Ba2O4PbSr (space group P4/mmm, no. 123) by WC (remark: doubtful: it includes the strain energy of another functional's geometry) => alloy formation enthalpy from the Pm-3m parent compounds Ba3SrO4 and Pb3SrO4 -17.20 meV per atom